Calculations on Ca4LaIr (I4/m, #87) with r2SCAN meta-GGA yield a bulk modulus B of 23 GPa.

With r2SCAN meta-GGA, we obtain for CuAl2 (Immm, #71) an enthalpy of formation of -0.06 eV atom⁻¹. In the lab, CuAl2 (I4/mcm) shows a formation enthalpy of -9.75 kcal/mol (298 K).

Calculations on LaCuSe2 (P3m1, #156) with r2SCAN meta-GGA yield a bulk modulus B of 59 GPa.

Calculations on Li6C3Cl2 (Pbca, #61) with HSE06 hybrid DFT yield a calculated band gap of 3.47 eV.

With G0W0 with spin-orbit coupling, we obtain for Tl2HgSnTe4 (I-42m, #121) a calculated band gap of 0.55 eV.

With r2SCAN meta-GGA, we obtain for CaPdSi3 (110) (I4mm, #107) a specific surface energy of 0.95 J/m2.

Calculations on the (100) surface of ZnTaO3 (P-1) with r2SCAN meta-GGA yield a specific surface energy of 0.74 J/m2.

Calculations on Li2Ca6Sc4O11 (Pmmm, #47) with r2SCAN meta-GGA yield a width of the energy window where the principal components of Re ε differ in sign of 0.00 eV, a CIE 1976 a,b chroma of 7, a L* of 45, a red–green coordinate a* of 0.00, a b* value of 7 and a minimum principal-axis plasma energy ħω_p,min of 0.62 eV.

Calculations on Ti6Si2P (P-62m) with r2SCAN meta-GGA yield an electron-phonon resistivity at 300 K along the direction of highest conductivity of 14.22 μΩ·cm, a ratio of the resistivity along the least conductive direction to that along the most conductive of 4.29, a r2SCAN electron-phonon resistivity at 77 K in the Ziman approximation of 2.32 μΩ·cm, a temperature coefficient of the phonon-limited resistivity at 300 K in r2SCAN of 0.413 % per K, a τ_Drude (300 K, r2SCAN) of 29.7 fs and a plasma energy ħω_p (r2SCAN) of 2.38 eV.

Calculations on Cs2K4Pd3C6 (C2/m) with r2SCAN meta-GGA yield a highest principal lattice thermal conductivity (LTC) at 300 K from an r2SCAN phonon BTE calculation of 9.57 W/mK.

With r2SCAN meta-GGA, we obtain for CuBS2 (R3c, #161) a V/N of 17.8 Å³/atom.

With r2SCAN+rVV10, we obtain for 2H-WSeS (P63mc) a V/N of 19.3 Å³/atom.